Calculated properties

Compound; Symmetry; System; Theory; Remark; Result
CrWB2; I4_1md; (100) surface, 4.5 Å film; GGA-PBEsol; -; vacuum work function 4.7 eV
SnGaMg5; P4/mmm; mercury at the gallium position, 1 in 8; GGA-PBEsol; -; substitution energy -0.4 eV
In2Pt3; P6_3/mmc; lead at the indium position (site 2 of 3), 1 in 16; SevenNet-l3i5 (machine-learned potential); -; substitution energy 1.0 eV
NiVP; P-62m; oxygen at the phosphorus position (3-fold site), 1 in 9; GGA-PBEsol; -; substitution energy 1.6 eV
Mo3Ta4; R3m; (11-20) surface, 11.3 Å film; BEEF-vdW; doubtful: it includes the strain energy of another functional's geometry; specific surface energy 2.7 J/m2
M'-lutetium tantalate; P2/c; -; r²SCAN; -; computed electronic band gap 4.6 eV
ZrCd2O4; P4_322; -; vdW-DF-cx; doubtful: it includes the strain energy of another functional's geometry; formation energy from the elements -2.3 eV atom⁻¹
MoCo8; I4/mmm; -; EAM (force field); "doubtful: it relaxed to a cell whose proportions differ from the given one's by over 8%; without LO-TO splitting"; highest optical phonon frequency at Γ 274 cm^-1
SiGe2; C222_1; -; GFN1-xTB (tight binding); -; θ_D from the mean sound velocity 349.9 K
Sc6MoAs2; P-62m; (10-10) surface, 18.8 Å film; HSE; -; vacuum work function 2.6 eV
Zn3CdMgTe5; R3m; (11-20) surface, 4.4 Å film; AM05; -; EA 2.8 eV
CdRbKCl2Br2; Cmcm; -; HSE; -; energy of mixing ΔE_mix (reference states: Rb2CdCl2Br2 and K2CdCl2Br2, both in space group I4/mmm) 1.207 meV atom⁻¹